Computed values

Crystal	Symmetry	Method	Remark	E$_f$ [eV/atom]
hexagonal SnGaIr$_2$	P$\bar{6}$m2, #187	PBE	-	-0.18
monoclinic CrSO$_4$F	C2/c, #15	PBE+U	-	-2.21
monoclinic PtTiS$_2$Se$_2$	P2/m, #10	rev-vdW-DF2	doubtful: it includes the strain energy of another functional's geometry	-0.78
tetragonal ZrPbO$_2$I$_2$	P4mm, #99	PBE+D3(BJ)	-	-1.92
rhombohedral AlGa$_6$Sb$_3$As$_4$	R3m, #160	PBE	doubtful: it includes the strain energy of another functional's geometry	-0.24
orthorhombic Sn$_2$Cu$_3$Au$_3$	Pmm2, #25	MACE-MPA-0 (machine-learned potential)	-	0.00
hexagonal AlB$_7$As$_8$	P$\bar{6}$m2, #187	PBE+D3(BJ)	-	0.52
rhombohedral In$_4$NP$_2$As	R3m, #160	PBE	-	-0.06
orthorhombic Ga$_9$Pt$_2$Gd$_3$	Immm, #71	PBE+U	-	-0.67
SnMoSe4	P3m1	rev-vdW-DF2	-	-0.28
tetragonal InTlCu$_2$Se$_4$	I$\bar{4}$, #82	PBE	-	-0.34
TaNbN2	P3m1	LDA	-	-1.10